| Compound | Case | Theory | Remark | Result |
|---|---|---|---|---|
| non-crystalline In–Ga–Zn oxide with [In]:[Ga]:[Zn] = 1:2:1 | In atom (neighbours O at 2.09, 2.11, 2.15, 2.17 and 2.34 Å; nearest metal Ga at 3.04 Å; 4.83 Å from the defect) at an O vacancy holding two H (charge +1; as H2; the missing O was bonded to 1 In, 1 Ga and 1 Zn; nearest metals Ga at 2.0 Å, Zn at 2.0 Å, In at 2.9 Å, Ga at 3.1 Å and Ga at 3.2 Å) | LAK on r²SCAN geometries | a learned potential made the glass; this form is never the stable one in HSE06 | net s spin on the atom (in its PAW sphere) 0.003 electrons; net p spin on the atom (in its PAW sphere) 0.000 electrons; net d spin on the atom (in its PAW sphere) 0.000 electrons |
| non-crystalline InGaZnO$_4$ formed by cooling at 270 kelvin per picosecond | Ga atom (neighbours O at 1.82, 1.82, 1.84 and 1.92 Å; nearest metal In at 3.01 Å; 5.07 Å from the defect) at an O vacancy holding one H (charge 0; as H on metal; the missing O was bonded to 2 In and 2 Zn; nearest metals Zn at 1.9 Å, In at 2.0 Å, In at 2.5 Å, Zn at 2.8 Å and In at 3.5 Å) | r2SCAN meta-GGA | a learned potential made the glass; this form is never the stable one in HSE06 | net s spin on the atom (in its PAW sphere) 0.001 electrons; net p spin on the atom (in its PAW sphere) 0.001 electrons; net d spin on the atom (in its PAW sphere) 0.001 electrons |
| non-crystalline In–Ga–Zn oxide with [In]:[Ga]:[Zn] = 10:1:1 | H atom (neighbours Zn at 1.75 Å (which has 4 O), In at 2.23 Å (5 O); nearest O at 2.20 and 2.45 Å) with the most spin in its sphere at interstitial H (charge 0; as H on metal; nearest metals Zn at 1.7 Å, In at 2.2 Å, In at 2.8 Å, In at 3.0 Å and Ga at 3.2 Å) | LAK on r²SCAN geometries | a learned potential made the glass; the structure isn't a minimum in HSE06; this form is never the stable one in HSE06 | net s spin on the atom (in its PAW sphere) 0.204 electrons |
| amorphous indium-zinc oxide (1:2 In:Zn) | O atom (neighbours In at 2.08 Å (which has 5 O), In at 2.17 Å (4 O), In at 2.19 Å (5 O); 2.56 Å from the defect) at an O vacancy (charge +1; the missing O was bonded to 2 In and 2 Zn; nearest metals In at 1.7 Å, Zn at 2.2 Å, Zn at 2.5 Å, In at 2.6 Å and Zn at 2.9 Å) | LAK on r²SCAN geometries | a learned potential made the glass; it may ionize in a larger cell; this form is never the stable one in HSE06 | net s spin on the atom (in its PAW sphere) 0.006 electrons; net p spin on the atom (in its PAW sphere) 0.065 electrons |